First-principles data

According to r2SCAN+rVV10//rev-vdW-DF2, the reaction Mo(N(CH3)2)4* → Mo(CH3NCH2)(N(CH3)2)3* + H* on Si-terminated tetragonal MoSi2(112) precovered with 19.4 Mo per nm² (1.65 nm² cell) (remark: the same calculation in rev-vdW-DF2 missed its lab check on clean surfaces' barriers) has an E$_a$ from the adsorbed reactant of 0.27 eV and a transition-state energy referenced to the vapour-phase reactant of -5.42 eV.
According to RPBE//rev-vdW-DF2, CH$_3$OH* dissociation to CH$_2$OH* + H* on CO/Ru(0001) with 9.8 CO species/nm² (1.02 nm² cell) has an E$_a$ from the adsorbed reactant of 1.38 eV, a reverse activation barrier from the separately adsorbed products of 0.83 eV and a change in apparent activation energy relative to the clean surface, both measured from the gas phase of 0.71 eV.